We ran r²SCAN+rVV10 on Ta2FeCoGeSb(012) in #24 (spin-unpolarized) and found that its surface energy is 2.73 J/m².

When Li18Cd11Sn9AsHS39(010) in #1 is calculated with r²SCAN, the surface energy is 0.46 J/m².